First-principles data

GGA-PBEsol gives wurtzite GaN alloyed with In at 41.7% of the cation sites (0 GPa, one Ga28In20N48 quasirandom supercell, spatially uniform +P to −P switching through P6_3/mmc) (remark: not checked against measurements) a switching barrier of 386.3 meV per formula unit, an energy of the reversed state relative to the start, with the dopants left in place of -0.3 meV per formula unit and a spontaneous polarization (half the charge switched along c) of 121.8 μC/cm².
r²SCAN predicts that Ta [Im-3m] (under a constant hydrostatic tension of 2 GPa, in tension along [100], other stresses relaxed, stress and strain counted from the hydrostatic state) has a volume change (at 15% tensile strain) of 3.9 %, a volume change (at 16.4% tensile strain) of 4.2 %, a volume change (at 17.5% tensile strain) of 4.4 %, a volume change (at 18.1% tensile strain) of 4.4 %, a volume change (at 18.8% tensile strain) of 4.4 % and a volume change (at 20% tensile strain) of 4.5 %.
ωB97M-V//ωB97X-D3(BJ) gives AsFBr⁺ → F⁺ + AsBr in the gas phase (remark: not checked against measurements) a dissociation energy at 0 K of 13.11 eV.
ωB97M-V/SMD//B3LYP-D4 predicts that SiF3–OSiH3 + H2O (aqueous Si–O cleavage, SiO2 cluster model) (neat H₂O, associative path, 3 added explicit H₂O) (remark: this method missed its lab check) has a Gibbs energy barrier at 25 °C (largest rise from the reactants or any minimum reached first) of 28.0 kJ/mol and a log10 of the Eyring rate per bond in s⁻¹ (25 °C, in pure water) of 7.9.
r²SCAN predicts that migration of the chromium interstitial in ferroelectric orthorhombic HfO2 (path: the lowest for long-range travel along one line, charge +3) (remark: the supercell may bias an open shell's anisotropy; not checked against measurements) has a lowest principal value of the saddle's elastic dipole less the ground state's orientation average (positive if it expands the crystal) of -18.3 eV, a middle principal value of the saddle's elastic dipole less the ground state's orientation average (positive if it expands the crystal) of -9.9 eV and a highest principal value of the saddle's elastic dipole less the ground state's orientation average (positive if it expands the crystal) of 11.6 eV.
ωB97M-V/SMD//B3LYP-D4 with no outer waters gives aqueous [Zr(NH2O)(OH)3(H2O)2] (distorted pentagonal bipyramidal, singlet, ligand bound by 1 O on N and 1 amine N; ligand, in any protonation state: hydroxylamine) an intrinsic atomic orbital charge on Zr of 1.66 e, an intrinsic atomic orbital charge on the NH2O ligand of -0.35 e, a mean intrinsic atomic orbital charge per hydroxide ligand of -0.53 e, a mean intrinsic atomic orbital charge per water ligand of 0.13 e and an intrinsic atomic orbital charge on the most positive H of 0.429 e.
r²SCAN predicts that a free-standing 1.04 nm diameter [110] nanowire of Mo [Im-3m] (24 atoms per repeat, 300 K, current along the wire) (remark: not checked against measurements; magnetic here, unlike the bulk, perhaps spuriously) has a ballistic conductance of 7.45 G₀, a ballistic conductance per cross-sectional area of 0.683 ×10¹⁵ S/m², a ratio to the bulk's ballistic conductance per area of 0.594, a ratio to the bulk's conductivity (at the same constant relaxation time) of 0.262 and a share of the ballistic conductance in the majority spin channel of 52 %.
rev-vdW-DF2 predicts that SiF2* on Ir(211) has a zero-point energy change on adsorption of 0.06 eV, a net Bader charge on the adsorbate of 0.55 e, a work function change on adsorption (one adsorbate per 1.09 nm²) of 0.41 eV and a highest harmonic wavenumber of the adsorbate of 867 cm-1.
ωB97X-D3(BJ) predicts that the gas-phase reaction MoO2Br2 + HOSiH2OSiH2OH → MoO(OSiH2OSiH2OH)(OH)Br2 (path: proton relay through the neighboring OH; second reactant: a molecular model of a pair of neighbouring silanols; surface modeled: silica) has an activation entropy at 298 K and 1 bar (from separated reactants, singlet path) of -221.8 J/(mol K) and a zero-point contribution to the activation enthalpy (from separated reactants, singlet path) of 0.5 kJ/mol.
r²SCAN gives the Na interstitial defect in hydrogenated a-C with 36 at.% H (charge q = +1, average of all cells) (remark: the glass is a bond-switching model) a Bader charge of Na (at the start of migration) of 0.88 e, a net spin moment (at the start of migration) of 0 μB, a distance from Na to its nearest atom (at the start of migration) of 2.25 Å and a strain energy of the glass (at the start of migration) of 0.07 eV.
DD-r2SCAN predicts that interstitial W in zinc-blende SiGe [F-43m] (an ordered alloy, net spin 1 μB at charge +1 and 0 μB at charge 0) has a transition level above valence band (+1/0) of 0.27 eV and a transition level below conduction band (+1/0) of 0.83 eV.
harmonic transition-state theory on RPBE//rev-vdW-DF2 gives the reaction CF3C(O)O* → CF2C(O)O* + F* on Rh(211) a log10 of the forward rate constant in s⁻¹ (200 °C) of -3.5, a log10 of the forward rate constant in s⁻¹ (300 °C) of -0.5, a log10 of the forward rate constant in s⁻¹ (400 °C) of 1.6 and a log10 of the backward rate constant in s⁻¹ (300 °C, per site at unit coverages) of 3.1.
r2SCAN+rVV10 predicts that the polar Pca2₁ phase of Hf0.5Zr0.5O2 with 6.25 cat.% Be and compensating vacancies on 3.12% of O sites (cell and ions relaxed to zero stress, single Hf15Zr15Be2O62 SQS cell) has an effective coordination number of Be of 3.4, a mean bond length of Be of 1.609 Å, an effective coordination number of Hf of 6.5, a mean bond length of Hf of 2.118 Å, an effective coordination number of Zr of 6.5 and a mean bond length of Zr of 2.141 Å.
HSE06 (relaxed in HSE06) predicts that one added water molecule (whole or as two hydroxyls) in amorphous Ga-Zn oxide (Ga:Zn = 2:1) (at a site beside a void where it rests at charge 0 as two hydroxyls, with O bonded to Zn at 1.98 Å, Zn at 2.31 Å, and O bonded to Ga at 1.91 Å, Zn at 1.98 Å) (remark: a learned potential made the glass; not checked against measurements, and a related check on crystals missed; one site in one model; includes a lasting rearrangement of the glass) has an energy as two hydroxyls less that as the whole molecule of 0.02 eV.
rev-vdW-DF2 gives SiH3 on Cu(111) (simulation cell of 0.9 nm² in the surface plane) a work function (4.4 per nm²) of 4.91 eV, a mean Bader charge per adsorbate (4.4 per nm²) of -0.01 e, a work function (5.5 per nm²) of 4.90 eV, a mean Bader charge per adsorbate (5.5 per nm²) of 0.01 e, a work function (6.7 per nm²) of 4.82 eV and a mean Bader charge per adsorbate (6.7 per nm²) of 0.01 e.
r²SCAN predicts that InAs:Se (F-43m, [Se] = 1.1×10²¹ cm⁻³, 6.25% of the As sublattice) (periodically arranged neutral impurities, cell dimensions from r2SCAN+rVV10 for the undoped crystal, no spin-orbit interaction) (remark: not checked against measurements; the sampled k-points may miss some valleys) has a Fermi level above the conduction band edge of 1.441 eV.
r2SCAN-D4//ωB97X-D3(BJ) predicts that gas-phase CO⁺ formation via e⁻ + Pt(CO)4 → Pt(CO)3 + CO⁺ + 2e⁻ (remark: not checked against measurements) has a thermochemical threshold energy at 0 K of 14.65 eV.
transition-state theory on r2SCAN+rVV10 gives the reaction [C4H9O3P]H* + MoCl5 → [C4H9O3P]MoCl4* + HCl at a full inhibitor layer of butylphosphonic acid (bound by BuPO3H2 + H* → PC4H10O3* + H2; 5.1 per nm²), less one molecule per cell, on Si(100)-(2×1) with H-Si-Si-H surface dimers (one H per dimer atom) (A = 1.18 nm², P = 10 Pa) (remark: not checked against measurements; from a constrained structure, not a true saddle; the true top may be higher; with estimated vibrations) a log10 of the net rate per site in s⁻¹, ignoring competing reactions (250 °C) of -1.1, a log10 of the net rate per site in s⁻¹, ignoring competing reactions (400 °C) of -0.9 and a log10 of the net rate per site in s⁻¹, ignoring competing reactions (550 °C) of -0.7.
HSE06 on r2SCAN geometries predicts that an In atom (with a share of the trapped electrons; neighbours O at 2.11, 2.15, 2.20 and 2.24 Å; nearest metal Ga at 2.88 Å; 1.74 Å from the defect) at an O vacancy (charge 0; the missing O was bonded to 2 In and 1 Ga; nearest metals Ga at 1.4 Å, In at 1.7 Å, In at 2.3 Å, Ga at 3.3 Å and Zn at 3.8 Å) in InGaZnO4 in a low-density amorphous state at 4.75 g/cm³ (remark: such values missed their lab check, which had only other elements; a learned potential made the glass; the sign means little, as η is near 1) has a quadrupole coupling C_Q of ¹¹⁵In of 132 MHz and a field-gradient asymmetry η of 0.95.
r2SCAN+rVV10 predicts that wurtzite AlN alloyed with Yb at 4.17% of the cation sites (cell and ions relaxed to zero stress, single Al46Yb2N48 SQS cell) (remark: this method missed its lab check) has an optical permittivity perpendicular to c of 4.31 and an optical permittivity along c of 4.49.
r2SCAN+rVV10 gives tetragonal (P42/nmc) ZrO2 with Ga on 12.5% of the cation sites and F on 6.25% of the anion sites (stress-free, one quasi-random Zr28Ga4O60F4 cell) (remark: not checked against measurements; the tetragonal cell is distorted, and is tetragonal only on average) a Hill bulk modulus of 186 GPa and a Hill shear modulus of 49 GPa.
optB88-vdW//r2SCAN+rVV10 predicts that dichlorobis(cyclopentadienyl)hafnium adsorbed on a full inhibitor layer of (dimethylamino)trimethylsilane (bound by SiMe3(NMe2) → SiC5H14N* + ½ H2; 2.0 per nm²) on bare W(110) (1.48 nm² cell) (remark: not checked against measurements) has a molecular adsorption energy (negative if bound) of -0.76 eV.
ωB97M-V//ωB97X-D3(BJ) predicts that electron-impact polar dissociation of ICl gas to Cl⁻ + I⁺ (remark: not checked against measurements) has a thermochemical threshold energy at 0 K of 8.78 eV.
r²SCAN gives an O atom (bonded to 1 In, 1 Ga and 1 Zn; 3.08 Å from the defect) at an O vacancy (charge 0; the missing O was bonded to 2 In, 1 Ga and 1 Zn; nearest metals In at 1.4 Å, Ga at 1.6 Å, In at 2.5 Å, Zn at 2.6 Å and Ga at 3.7 Å) in amorphous 1:3:2 indium-gallium-zinc oxide (remark: not checked against measurements; a learned potential made the glass; with the core hole its sign may differ) an initial-state O 1s binding-energy shift (relative to its element's mean in the defect-free film) of -0.18 eV and an initial-state O 1s binding-energy shift (relative to the same atom without the defect) of -0.07 eV.
HISS + transition-state theory with a kT/h prefactor predicts that oxygen vacancy near the a-SiO2/a-InGaZnO4 interface (2.2 Å into the amorphous InGaZnO4 from interface 2, total charge +1, reaction: H in the O vacancy → the vacancy + H on a nearby anion) (remark: one path at one site in one model; the products have a lower arrangement; not checked against measurements) has a log10 of the zero-point-corrected reverse rate per second (at 125 °C) of -0.7 and a log10 of the zero-point-corrected reverse rate per second (at 400 °C) of 5.1.
r2SCAN+rVV10 predicts that the reaction Si-C + H2O → Si-OH + H-C of one molecule with one Si-C bond in organosilicate glass (SiCOH) with CH2 as a quarter of its bridges (modelled as Si32C16O48H32) (at one 1.86 Å bond picked for a low transition state, with the attacked Si bonded to 3 O and 1 C, and the leaving C to 2 H and 2 Si at angles of 110°, 110° and 112° to the bond, in the product) (remark: the glass is a bond-switching model) has a distance from the attacked Si to the leaving C of 3.80 Å, a distance from the attacked Si to the molecule's O of 1.62 Å, a distance from the molecule's O to the transferred H of 2.31 Å and a distance from the leaving C to the transferred H of 1.09 Å.
rev-vdW-DF2//r2SCAN+rVV10 gives the reaction Ru(tmm)(CO)3 → C7H5O3Ru* + H* (by C-H scission; Ru(tmm)(CO)3 = tricarbonyl(trimethylenemethane)ruthenium) at a full inhibitor layer of 1,2,4-triazole (bound by triazole → C2H3N3*; 3.8 per nm²), less one molecule per cell, on bare Ru(0001) (1.57 nm² cell) (remark: not checked against measurements; the inhibitors move aside, over an unknown barrier) a reaction energy (from the separated reactants to the adsorbed products) of -1.49 eV.
r²SCAN predicts that tin at the yttrium position (Sn_Y) in β-YF3 has a distance from the Sn atom to its nearest neighbour, F (charge +1) of 2.06 Å, a displacement of the Sn atom from the lattice site (charge +1) of 0.03 Å, a distance from the Sn atom to its nearest neighbour, F (charge -3) of 2.23 Å and a displacement of the Sn atom from the lattice site (charge -3) of 0.48 Å.
r2SCAN on r2SCAN+rVV10 geometries predicts that a Hf atom (bonded to 4 Cl, and to 3 O of the surface) of intact adsorbed HfCl4 on a-Al2O3 with OH coverage of 7.2 nm⁻² (surface coverage 0.90 nm⁻²) (remark: one small patch, and a learned potential made the glass; the surface is metastable, as it has a lower form; a bond of the surface opens) has a Bader charge of Hf (ground state) of 2.53 e, a Bader charge of Hf (with the core hole, counting its charge) of 2.54 e and an adsorbate's gain of Bader electrons with the core hole (which overstates the charge transfer) of 0.34.
RPBE predicts that NiAl(110)/SiO2(0001) coincidence interface (α-quartz, O-terminated), Cu on Ni site (1.74 nm² of interface per solute atom, surface cell ratio 15:8, relative rotation 30°, residual SiO2 strain 2.9% / 0.8%) (remark: the same calculation in r2SCAN missed its lab check; an idealized interface, with no sites tried inside the SiO2; the partner has distorted; the conductor would break within itself first; the fracture surfaces are metastable; the bare oxygen-rich face may have a lower form) has a Rice-Wang change in the work of separation per solute atom (negative if embrittling) (solute on the NiAl fracture surface) of 0.05 eV.
HSE gives C on O's site in a stack of orthorhombic Hf0.5Zr0.5O2 between W(001) electrodes with 6.0 more O per nm² (at interface 1, in the electrode monolayer next to the oxide, with 1 W–defect and 2 Zr–defect bonds, 7.5×10¹³ cm⁻²) (remark: one site in one model; the defect moves or rebonds away from this site; not checked against measurements) a formation energy at the electrode's Fermi level (against graphite and O2 molecules) of 3.93 eV.
unimolecular rate theory on PBE0-D3(BJ) gives gaseous HfBr4 (10 Pa in 100 Pa of N2) (remark: the same calculation in ωB97M-V missed its lab check on main-group rates) a log10 of an upper bound on the total one-step unimolecular decomposition rate in s⁻¹ (100 °C) of -42.8, a log10 of an upper bound on the total one-step unimolecular decomposition rate in s⁻¹ (200 °C) of -30.2, a log10 of an upper bound on the total one-step unimolecular decomposition rate in s⁻¹ (300 °C) of -22.1 and a log10 of an upper bound on the total one-step unimolecular decomposition rate in s⁻¹ (400 °C) of -16.7.